DFT results

AlPt6Y2 (C2/m, no. 12) / HSE / electronic density of states near the Fermi level (within about 0.2 eV) 0.352 states/eV per atom
SnTi3C(100) slab (P4/mbm, no. 127), film 8.9 angstroms in thickness / HSE / electronic density of states near the Fermi level (within about 0.2 eV) 0.462 states/eV per atom
InPd4Y5(101) slab (P4/mmm, no. 123), film 10.3 angstroms in thickness / rev-vdW-DF2 / electronic density of states near the Fermi level (within about 0.2 eV) 0.644 states/eV per atom
Ti4C (R-3m, no. 166) / r2SCAN+D3(BJ)-ATM / electronic density of states near the Fermi level (within about 0.2 eV) 0.997 states/eV per atom
Fe2Mn (Fmmm, no. 69) / LDA / electronic density of states near the Fermi level (within about 0.2 eV) 1.208 states/eV per atom / mean magnitude of the group velocity on the Fermi surface 3.054 10⁵ m/s / spin polarisation in the vicinity of the Fermi level 40.08 % / maximum site-projected spin moment 2.070 μB
VSn2Se6 (R-3), sheet, 2 layers / HSE12s (remark: not the ground state; doubtful) / electronic density of states near the Fermi level (within about 0.2 eV) 0.216 states/eV per atom
NiRhRu4(11-20) slab (P3m1, no. 156), film 4.0 angstroms in thickness / HISS / electronic density of states near the Fermi level (within about 0.2 eV) 0.719 states/eV per atom
Pt2Pd3Cu (P4/mmm), (101) surface, 10.7 Å film / r²SCAN / electronic density of states near the Fermi level (within about 0.2 eV) 1.403 states/eV per atom